Simulation summary

Compound	Theory	Remark	Segregation energy from the Ir lattice interior, most stable bulk site as reference (negative = stable segregation) [eV]
GB diffusion of Zn in the Σ5 (210)[001] symmetric tilt GB of fcc Ir	RPBE	the same calculation in r2SCAN missed its lab check	-0.31